Computed values

r2SCAN meta-GGA predicts that PdAl4Si (space group R-3m) has an absorptive part of the interband relative permittivity at 0.5 eV of 78, an absorptive part of the interband relative permittivity at 0.75 eV of 40, an absorptive part of the interband relative permittivity at 1 eV of 20, an absorptive part of the interband relative permittivity at 1.25 eV of 18, an absorptive part of the interband relative permittivity at 1.5 eV of 13 and an absorptive part of the interband relative permittivity at 2 eV of 14.
r2SCAN meta-GGA predicts that Tb3Cu4Si4 (space group Immm) has an absorptive part of the interband relative permittivity at 0.5 eV of 35, an absorptive part of the interband relative permittivity at 0.75 eV of 18, an absorptive part of the interband relative permittivity at 1 eV of 16, an absorptive part of the interband relative permittivity at 1.25 eV of 16, an absorptive part of the interband relative permittivity at 1.5 eV of 19 and an absorptive part of the interband relative permittivity at 2 eV of 18.
r2SCAN meta-GGA gives TiMoGaC (space group P-6m2) an absorptive part of the interband relative permittivity at 3 eV of 17 and an absorptive part of the interband relative permittivity at 5 eV of 13.
r2SCAN meta-GGA gives VNiRuGe (space group I-4m2) an absorptive part of the interband relative permittivity at 3 eV of 26 and an absorptive part of the interband relative permittivity at 5 eV of 10.